{"formula": "anatase (TiO₂)", "case": "Mn at the Ti position, overall spin moment 4 μB when the defect charge is -1, 5 μB when it is -2", "xc": "HSE06", "(2-/-) charge transition level above the VBM [eV]": 3.12, "(2-/-) charge transition level below the CBM [eV]": 0.55}
{"formula": "w-AlN", "case": "Sc at the Al position neighboring O at the N position, most favourable atomic arrangement for each defect charge", "xc": "r2SCAN", "remark": "not checked against measurements", "(0/+) charge transition level above the VBM [eV]": 4.19, "pressure coefficient of ε(+1/0) − EV [meV/GPa]": 12, "d(EC − ET)/dp, +1/0 level [meV/GPa]": 30}
{"formula": "rhombohedral perovskite LaAlO₃", "case": "W at the Al position", "xc": "DD-RSH-CAM", "remark": "spin-orbit coupling matters here, and is left out; less sure for a partly filled d or f shell; r2SCAN misplaces the host's 4f levels; a charge may not be stable; the host's gap may be too wide", "(-/0) charge transition level above the VBM [eV]": 6.33, "(-/0) charge transition level below the CBM [eV]": 0.09, "(2-/-) charge transition level above the VBM [eV]": 6.39, "(2-/-) charge transition level below the CBM [eV]": 0.02}
{"formula": "HfZrO4", "sg": "Pc", "case": "La on Zr's site next to a vacancy of O, an ordered alloy, in its lowest form at each charge", "xc": "r2SCAN", "remark": "not checked against measurements", "(-/0) charge transition level above the VBM [eV]": 3.80, "pressure coefficient of ε(0/-1) − EV [meV/GPa]": 7, "d(EC − ET)/dp, 0/-1 level [meV/GPa]": 6}
{"formula": "theta-Al2O3", "sg": "C2/m", "case": "Mg on Al's site next to N on O's site, in its lowest form at each charge", "xc": "DD-r²SCAN", "remark": "the pair may not be bound; not checked against measurements", "(-/0) charge transition level above the VBM [eV]": 2.75, "pressure coefficient of ε(0/-1) − EV [meV/GPa]": -3, "d(EC − ET)/dp, 0/-1 level [meV/GPa]": 48}
{"formula": "zinc-blende GaAs", "case": "Cr at the Ga position, most favourable atomic arrangement for each defect charge", "experiment": "GaAs (F-43m): defect level above the valence band 0.74 eV (for Cr, acceptor (-/0), substitutional on cation site)", "xc": "HSE06", "(-/0) charge transition level above the VBM [eV]": 0.59, "pressure coefficient of ε(0/-1) − EV [meV/GPa]": 16, "d(EC − ET)/dp, 0/-1 level [meV/GPa]": 101}
{"formula": "beta-Ga2O3", "sg": "C2/m", "case": "Li on Ga's site next to a vacancy of O, on the Ga site with 4 O neighbours at a mean 1.84 Å and the O site with 3 Ga neighbours at a mean 1.91 Å, net spin 2 μB at charge +2 and 1 μB at charge +1", "xc": "HISS", "remark": "this method missed its lab check", "(+/2+) charge transition level above the VBM [eV]": 1.23, "(+/2+) charge transition level below the CBM [eV]": 4.16}
{"formula": "4H-SiC", "case": "H interstitial defect neighboring Ti at the Si position, most favourable atomic arrangement for each defect charge", "xc": "DD-r²SCAN", "remark": "not checked against measurements", "(-/+) charge transition level above the VBM [eV]": 1.94, "pressure coefficient of ε(+1/-1) − EV [meV/GPa]": -5, "d(EC − ET)/dp, +1/-1 level [meV/GPa]": 8}
{"formula": "m-HfO₂", "case": "Si at the Hf position neighboring Nb at the Hf position, net spin moment: 2 μB for charge -1, 1 μB for charge -2, metastable defect configuration for charge -1", "xc": "r2SCAN", "remark": "may be a broken-symmetry spin state; this method missed its lab check", "(2-/-) charge transition level above the VBM [eV]": 3.72, "(2-/-) charge transition level below the CBM [eV]": 0.87}
{"formula": "hexagonal GaN", "case": "Ga vacancy defect neighboring Al at the Ga position, net spin moment: 2 μB for charge +1, 3 μB for charge 0, metastable defect configuration for charge +1", "xc": "DD-r²SCAN", "remark": "may be a broken-symmetry spin state; the spin is unsure", "(0/+) charge transition level above the VBM [eV]": 1.01, "(0/+) charge transition level below the CBM [eV]": 2.68}
{"formula": "adjacent Nb_Mo–F_S complex in free-standing monolayer 2H-MoS₂", "xc": "HSE06", "remark": "such values missed their lab check", "(0/+) charge transition level above the VBM [eV]": -0.19, "(0/+) charge transition level below the CBM [eV]": 2.42, "(+1/0) transition level referenced to vacuum [eV]": -6.57, "(-/0) charge transition level above the VBM [eV]": 2.03, "(-/0) charge transition level below the CBM [eV]": 0.19, "(0/-1) transition level referenced to vacuum [eV]": -4.35}
{"formula": "c-In₂O₃", "case": "Se at the O position, overall spin moment 0 μB when the defect charge is +6, 1 μB when it is +5", "xc": "HISS", "remark": "it has rearranged away from the named sites; one charge is never the lowest (negative U); an unsure charge correction; this method missed its lab check", "(5+/6+) charge transition level above the VBM [eV]": 1.61, "(5+/6+) charge transition level below the CBM [eV]": 1.93}
{"formula": "cubic La2O3", "sg": "Ia-3", "case": "Pt on La's site, on the 24d site with 6 O neighbours at a mean 2.45 Å", "xc": "G₀W₀@r²SCAN + r²SCAN relaxation energies", "remark": "spin-orbit coupling matters here, and is left out; less sure for a partly filled d or f shell; r2SCAN misplaces the host's 4f levels; a charge may not be stable; the host's gap may be too narrow; not converged with the cell's size; not checked against measurements", "(0/+) charge transition level above the VBM [eV]": 2.00, "(-/0) charge transition level above the VBM [eV]": 2.13}
{"formula": "ordered Ga₀.₇₅Al₀.₂₅P", "sg": "P4̄3m, cubic", "case": "Te at the P position, alloy with ordered site occupancies", "xc": "r²SCAN with HSE06 band edges + a hydrogenic model with r²SCAN's band mass", "remark": "this method missed its lab check", "(0/+) charge transition level above the VBM [eV]": 2.25, "(0/+) charge transition level below the CBM [eV]": 0.04}
{"formula": "YAG (Y₃Al₅O₁₂)", "sg": "Ia3̄d, cubic", "case": "Ag interstitial defect", "xc": "r²SCAN with HSE06 band edges", "remark": "a lower state may be missing; the guest may have taken a host atom's site; less sure for a partly filled d or f shell; the host's gap may be too narrow", "(-/+) charge transition level above the VBM [eV]": 5.50, "(-/+) charge transition level below the CBM [eV]": 0.75}
{"formula": "cassiterite (SnO₂)", "case": "Bi at the Sn position, most favourable atomic arrangement for each defect charge", "xc": "HSE06", "remark": "not checked against measurements", "(-/0) charge transition level above the VBM [eV]": 2.55, "pressure coefficient of ε(0/-1) − EV [meV/GPa]": 40, "d(EC − ET)/dp, 0/-1 level [meV/GPa]": 15}
{"formula": "α-quartz SiO2", "sg": "P3221", "case": "F on O's site next to Zr on Si's site, in its lowest form at each charge", "xc": "r2SCAN", "remark": "not checked against measurements", "(-/+) charge transition level above the VBM [eV]": 4.42, "pressure coefficient of ε(+1/-1) − EV [meV/GPa]": 64, "d(EC − ET)/dp, +1/-1 level [meV/GPa]": 29}
{"formula": "ordered Mg₀.₅Zn₀.₅Se", "sg": "P4̄m2, tetragonal", "case": "As at the Se position, alloy with ordered site occupancies", "xc": "DD-RSH-CAM", "remark": "this method missed its lab check", "(-/0) charge transition level above the VBM [eV]": 1.63, "(-/0) charge transition level below the CBM [eV]": 2.12}
{"formula": "alpha-Bi₂Se₃", "case": "Cl at the Se position, substitutional on Wyckoff letter c (multiplicity 6), bismuth coordination number 3, mean neighbour distance 2.85 Å", "xc": "HSE06 + a hydrogenic model with r²SCAN's band mass", "remark": "spin-orbit coupling matters here, and is left out; this method missed its lab check", "(0/+) charge transition level above the VBM [eV]": 0.84, "(0/+) charge transition level below the CBM [eV]": 0.00}
{"formula": "substitutional La on the Mo site in freestanding 2H-MoSe₂ monolayer", "xc": "rev-vdW-DF2", "remark": "such values missed their lab check", "(0/+) charge transition level above the VBM [eV]": -0.19, "(0/+) charge transition level below the CBM [eV]": 1.69, "(+1/0) transition level referenced to vacuum [eV]": -5.73, "(-/0) charge transition level above the VBM [eV]": 0.66, "(-/0) charge transition level below the CBM [eV]": 0.84, "(0/-1) transition level referenced to vacuum [eV]": -4.88}
{"formula": "interstitial H inside the layer in free-standing monolayer 1T-ZrSe2", "xc": "r²SCAN+rVV10", "remark": "the same atoms are lower as another defect; such values missed their lab check", "(-/+) charge transition level above the VBM [eV]": 0.31, "(-/+) charge transition level below the CBM [eV]": 0.54, "(+1/-1) transition level referenced to vacuum [eV]": -5.68}
{"formula": "stibnite Sb₂S₃", "case": "P interstitial defect", "xc": "HSE06", "remark": "a lower state may be missing; a charge may not be stable; this method missed its lab check", "(3-/-) charge transition level above the VBM [eV]": 1.61, "(3-/-) charge transition level below the CBM [eV]": 0.23}
{"formula": "BiSbTe₃", "sg": "P2/m, monoclinic", "case": "Ru at the Sb position, alloy with ordered site occupancies", "xc": "DD-RSH-CAM + a hydrogenic model with r²SCAN's band mass", "remark": "an unsure finite-size correction; spin-orbit coupling matters here, and is left out; less sure for a partly filled d or f shell; this method missed its lab check", "(-/0) charge transition level above the VBM [eV]": 0.00, "(-/0) charge transition level below the CBM [eV]": 0.47}
{"formula": "zinc-blende AlAs", "sg": "F4̄3m, cubic", "case": "Al antisite on the As site, overall spin moment 2 μB when the defect charge is +2, 3 μB when it is +1", "xc": "r2SCAN", "remark": "one charge is never the lowest (negative U); one charge would lose its carrier to a band; this method missed its lab check", "(+/2+) charge transition level above the VBM [eV]": -0.14, "(+/2+) charge transition level below the CBM [eV]": 1.95}
{"formula": "MgZnO2", "sg": "Pmc21", "case": "Y on Mg's site, an ordered alloy", "xc": "HSE06 + a hydrogenic model with r²SCAN's band mass", "remark": "the host's gap may be too narrow; this method missed its lab check", "(0/+) charge transition level above the VBM [eV]": 3.78, "(0/+) charge transition level below the CBM [eV]": 0.08}